First-principles data

crystal; space group; functional; result
trigonal Cl6NaReTl; P-31c; HSE06; calculated minimum direct energy gap 2.88 eV
tetragonal Al4CoGe2Y2; I4/mmm; r2SCAN; "V_zz at the Al nucleus 3.95 ×10²¹ V/m²; Al quadrupolar asymmetry parameter η_Q 0.88; modulus of the aluminum nuclear quadrupole coupling e²Qq/h 14.0 MHz; max. NQR freq. (Al) 3.77 MHz; V_zz at the Ge nucleus 1.99 ×10²¹ V/m²; Ge quadrupolar asymmetry parameter η_Q 0.00"